DFT results

Crystal  Method  Remark  Result
gas-phase reaction SiH2I2 + H2O → SiH2I(OH) + HI  transition-state theory on PBE0-D3(BJ)  not checked against measurements; the barrier from the reactants' complex may be much higher  log10 of the rate per molecule in s⁻¹ under 100 Pa of the co-reactant (200 °C) -2.0; log10 of the rate per molecule in s⁻¹ under 100 Pa of the co-reactant (300 °C) -1.2; log10 of the rate per molecule in s⁻¹ under 100 Pa of the co-reactant (400 °C) -0.7
gas-phase reaction TiEt4 + H2O → TiEt3(OH) + C2H6  transition-state theory on PBE0-D3(BJ)  not checked against measurements; the barrier from the reactants' complex may be much higher  log10 of the rate per molecule in s⁻¹ under 100 Pa of the co-reactant (200 °C) 0.1; log10 of the rate per molecule in s⁻¹ under 100 Pa of the co-reactant (300 °C) 0.3; log10 of the rate per molecule in s⁻¹ under 100 Pa of the co-reactant (400 °C) 0.5
gas-phase reaction TiCp(OMe)3 + NH3 → Ti(NH2)(OMe)3 + CpH  transition-state theory on r2SCAN-D4//PBE0-D3(BJ)  not checked against measurements; the barrier from the reactants' complex may be much higher  log10 of the rate per molecule in s⁻¹ under 100 Pa of the co-reactant (200 °C) -8.7; log10 of the rate per molecule in s⁻¹ under 100 Pa of the co-reactant (300 °C) -6.7; log10 of the rate per molecule in s⁻¹ under 100 Pa of the co-reactant (400 °C) -5.3
gas-phase reaction FeCp2 + HF → FeCpF + CpH  transition-state theory on PBE0-D3(BJ)  not checked against measurements; the products need a change of spin; the barrier from the reactants' complex may be much higher  log10 of the rate per molecule in s⁻¹ under 100 Pa of the co-reactant (200 °C) -12.1; log10 of the rate per molecule in s⁻¹ under 100 Pa of the co-reactant (300 °C) -9.1; log10 of the rate per molecule in s⁻¹ under 100 Pa of the co-reactant (400 °C) -7.0
gas-phase reaction ZrCp(NMe2)3 + HF → ZrCpF(NMe2)2 + HNMe2  transition-state theory on PBE0-D3(BJ)  not checked against measurements; the reactants first form a complex; the barrier from the reactants' complex may be much higher  log10 of the rate per molecule in s⁻¹ under 100 Pa of the co-reactant (300 °C) 6.7; log10 of the rate per molecule in s⁻¹ under 100 Pa of the co-reactant (400 °C) 6.0
gas-phase reaction TaCl5 + H2O → TaCl4(OH) + HCl  transition-state theory on r2SCAN-D4//PBE0-D3(BJ)  not checked against measurements; the barrier from the reactants' complex may be much higher  log10 of the rate per molecule in s⁻¹ under 100 Pa of the co-reactant (200 °C) 3.1; log10 of the rate per molecule in s⁻¹ under 100 Pa of the co-reactant (300 °C) 3.1; log10 of the rate per molecule in s⁻¹ under 100 Pa of the co-reactant (400 °C) 3.1
gas-phase reaction MoEt6 + H2O → MoEt5(OH) + C2H6  transition-state theory on ωB97M-V//PBE0-D3(BJ)  not checked against measurements; the barrier from the reactants' complex may be much higher  log10 of the rate per molecule in s⁻¹ under 100 Pa of the co-reactant (200 °C) -5.8; log10 of the rate per molecule in s⁻¹ under 100 Pa of the co-reactant (300 °C) -4.4; log10 of the rate per molecule in s⁻¹ under 100 Pa of the co-reactant (400 °C) -3.3
gas-phase reaction CuCp2 + H2O → CuCp(OH) + CpH  transition-state theory on ωB97M-V//PBE0-D3(BJ)  not checked against measurements; the saddle lies below the separated products; the barrier from the reactants' complex may be much higher  log10 of the rate per molecule in s⁻¹ under 100 Pa of the co-reactant (200 °C) -3.1; log10 of the rate per molecule in s⁻¹ under 100 Pa of the co-reactant (300 °C) -2.1; log10 of the rate per molecule in s⁻¹ under 100 Pa of the co-reactant (400 °C) -1.5
gas-phase reaction SbH3 + NH3 → SbH2(NH2) + H2  transition-state theory on r2SCAN-D4//PBE0-D3(BJ)  not checked against measurements; the barrier from the reactants' complex may be much higher  log10 of the rate per molecule in s⁻¹ under 100 Pa of the co-reactant (200 °C) -15.2; log10 of the rate per molecule in s⁻¹ under 100 Pa of the co-reactant (300 °C) -11.9; log10 of the rate per molecule in s⁻¹ under 100 Pa of the co-reactant (400 °C) -9.6
the gas-phase reaction TiF4 + H2O → TiF3(OH) + HF  transition-state theory on PBE0-D3(BJ)  not checked against measurements; the saddle lies below the separated products; the barrier from the reactants' complex may be much higher  log10 of the rate per molecule in s⁻¹ under 100 Pa of the co-reactant (200 °C) -0.4; log10 of the rate per molecule in s⁻¹ under 100 Pa of the co-reactant (300 °C) 0.3; log10 of the rate per molecule in s⁻¹ under 100 Pa of the co-reactant (400 °C) 0.8
gas-phase reaction SeI2 + NH3 → SeI(NH2) + HI  transition-state theory on PBE0-D3(BJ)  not checked against measurements; the saddle lies below the separated products; the barrier from the reactants' complex may be much higher  log10 of the rate per molecule in s⁻¹ under 100 Pa of the co-reactant (200 °C) -4.2; log10 of the rate per molecule in s⁻¹ under 100 Pa of the co-reactant (300 °C) -3.0; log10 of the rate per molecule in s⁻¹ under 100 Pa of the co-reactant (400 °C) -2.2
the gas-phase reaction Sn(iPr)(NMe2)3 + HF → Sn(iPr)F(NMe2)2 + HNMe2  transition-state theory on ωB97M-V//PBE0-D3(BJ)  not checked against measurements; the reactants first form a complex; the barrier from the reactants' complex may be much higher; at the collision or kT/h limit  log10 of the rate per molecule in s⁻¹ under 100 Pa of the co-reactant (400 °C) 6.9